First-principles data

With ωB97M-V//ωB97X-D3(BJ), we obtain for the gas-phase dissociative ionization e⁻ + Mo(O)EtCl → MoOCl + C2H5⁺ + 2 e⁻ (remark: not checked against measurements; a ground state's spin is unsure) a reaction threshold energy from thermochemistry at 0 K of 10.66 eV. With CCSD(T)//ωB97X-D3(BJ), we obtain for Cl⁻ formation from gaseous CFCl2 by electron-induced ion-pair dissociation, leaving CFCl⁺ (remark: not checked against measurements) a reaction threshold energy from thermochemistry at 0 K of 9.07 eV.